First-principles data

r2SCAN+rVV10 gives the reaction RuCp2 → C10H9Ru* + H* (by C-H scission, with the H going to the surface's N; RuCp2 = bis(cyclopentadienyl)ruthenium) at a full inhibitor layer of aniline (bound by aniline → C6H6N* + ½ H2; 4.5 per nm²), less one molecule per cell, on bare TiN(100) (1.78 nm² cell) a Bader charge of the reacting Ti atom at the transition state of 1.91 e, a Bader charge of the reacting N atom at the transition state of -1.73 e, a Bader charge of the reacting C atom at the transition state of -0.50 e and a Bader charge of the reacting H atom at the transition state of 0.37 e.